Computed values

formula	space group	system	theory	surface energy σ [J/m²]
ordered CuIn0.5Al0.5O2(010)	C2/m	6.0 Å film	LDA	1.08